Simulation summary

hexagonal sodium barium phosphide (NaBaP) (P-62m)
functional: DFT (r2SCAN)
magnetic moment: 0.00 μB per atom

HAsO2 (P21)
functional: r²SCAN+D4
volume: 13.8 Å³ per atom

hexagonal ordered Ba₀.₅Sr₀.₅ThN₂ (P6₃/mmc)
functional: r²SCAN+rVV10
remark: without LO-TO splitting
highest zone-center phonon: 507 cm⁻¹

rhombohedral Ac₂IrHg intermetallic (R3m)
functional: DFT (r2SCAN)
density: 10.74 g/cm³
cohesive energy: 4.17 eV/atom
states at Fermi level: 0.74 per eV per atom

orthorhombic sodium cadmium selenide (Na₂CdSe₂) (Ibam)
functional: r²SCAN+rVV10
energy above competing phases: 38 meV/atom

hexagonal sodium tin arsenide (NaSnAs) (P6₃mc)
functional: r²SCAN+rVV10
density: 4.47 g/cm³
cohesive energy: 2.97 eV/atom

tetragonal magnesium tin oxide (Mg₂SnO₄) (P4₁22)
functional: hybrid DFT (HSE06)
calculated least direct gap: 4.91 eV
density: 4.78 g/cm³
energy above competing phases: -20 meV/atom
experimental value: Mg2SnO4 (Fd-3m): density = 4.74 g/cm³

trigonal ordered K₀.₅Li₀.₅GaSb (P3m1)
functional: hybrid DFT (HSE06)
calculated band gap: 0.76 eV

orthorhombic AuPO₃ (C222₁)
functional: vdW-DF3-opt2
density: 6.00 g/cm³
energy above competing phases: 57 meV/atom

hexagonal barium niobium oxide (BaNb₃O₆) (P-62m)
functional: r²SCAN+rVV10
least plasma energy over polarisations: 0.08 eV
share of sunlight that a flat surface absorbs: 78 %
plasmonic quality −ε1/ε2 at 633 nm: 0.00
reflectance at 633 nm: 20 %
transmittance of daylight through a film 10 nm thick: 84 %

trigonal tantalum lead selenide (TaPb₄Se₂) (P3m1)
functional: r²SCAN+rVV10
highest plasma frequency of any direction: 6.45 eV
difference between the highest and the lowest plasma frequency: 4.40 eV

K6HCl3 (P3m1)
functional: r²SCAN+rVV10
formation energy: -1.40 eV per atom

rhombohedral RbSbB₆O₁₂ (R-3)
functional: r²SCAN+rVV10
lowest optical vibration at Γ: 17 cm⁻¹
highest vibration at Γ, with the longitudinal shift: 1517 cm⁻¹

CsCl-type CaPd (Pm-3m), wavelength: 250, thickness: 10
functional: PBE, from the optical spectrum
plasma energy of the free electrons: 4.68 eV

monoclinic Ag₂Mo₃O₁₂Se (P2₁/c)
functional: DFT (r2SCAN)
density: 5.11 g/cm³
energy above competing phases: 4 meV/atom
cohesive energy: 4.85 eV/atom

rhombohedral La₄Ge₃S₁₂ (R3c)
functional: r²SCAN+rVV10
volume: 23.3 Å³ per atom

tetragonal BiCaO₂I (I4mm)
functional: hybrid DFT (HSE06)
calculated least direct gap: 3.31 eV

KClF (I4/mmm)
functional: hybrid DFT (HSE06)
magnetic moment: 0.00 μB per atom

CaMg3GeN4 (Cm)
functional: hybrid DFT (HSE06)
calculated least direct gap: 2.37 eV
density: 3.50 g/cm³
energy above competing phases: 48 meV/atom

L12 SnMg₃
functional: DFT (r2SCAN)
formation energy: -0.14 eV per atom

cubic ordered K₀.₂₅Na₀.₇₅H (Pm-3m)
functional: hybrid DFT (HSE06)
calculated least direct gap: 4.55 eV

orthorhombic CrSeI (Pmmn)
functional: r²SCAN+rVV10
hole mass in the heaviest direction: 3.13 mₑ
holes' distance to the next band at their edge: 0.09 eV
electrons' least distance to the next band, among the states near their edge: 0.00 eV
holes' least distance to the next band, among the states near their edge: 0.00 eV

tetragonal InBa₂O₃Br (P4/nmm), temperature: 300
functional: DFT (r2SCAN)
free path beyond which half of the heat is carried at 300 K by the Boltzmann equation in r2SCAN: 9.7 nm

Rb2Sn2O3 (R-3m)
functional: r²SCAN+rVV10
density: 4.77 g/cm³
energy above competing phases: -53 meV/atom
cohesive energy: 4.04 eV/atom